derived from the study of a defect (r2SCAN, against HSE06's band edges), and from the study of self-trapping (r2SCAN, with the carrier's self-interaction removed) run on rutile hafnium oxide finished: hole-to-proton replacement energy = -1.54 eV
derived from the study of a defect (r2SCAN, against HSE06's band edges), and from the study of self-trapping (r2SCAN, with the carrier's self-interaction removed) run on monoclinic Ga2Ge2O7 [P21/c, #14], H interstitial (H_{i}) finished: hole-to-proton replacement energy = -1.71 eV